First-principles data

Crystal  System  Method  Remark  ¹⁷O NMR quadrupolar coupling parameter C_Q [MHz]
low-density amorphous InGaZnO₄ (5.53 g/cm³)  O atom (bonded to 2 Ga and 2 Zn; 3.79 Å from the defect) at an O vacancy holding one H (charge +1; as H on metal; the missing O was bonded to 1 In and 2 Zn; nearest metals Zn at 1.5 Å, Zn at 1.6 Å, In at 2.5 Å, Ga at 2.9 Å and Zn at 3.4 Å)  HSE06 on r²SCAN geometries  such values missed their lab check; a learned potential made the glass  -2.53